According to ωB97M-V//r2SCAN+rVV10, the reaction O-H* + SiPh(OMe)3 → O-SiPh(OMe)2* + MeOH (first ligand exchange) on α-cristobalite SiO2(101) with 4.9 single silanols per nm² (1.63 nm² cell) (remark: r2SCAN+rVV10 missed its lab check on barriers; a higher saddle may lie on the way) has an activation energy from the adsorbed state of 1.34 eV, a TS energy vs. separated reactants of 0.13 eV, an E_a,rev (from adsorbed products) of 1.21 eV and an effective energy barrier including the desorption step (largest climb from any state to any later state) of 1.34 eV.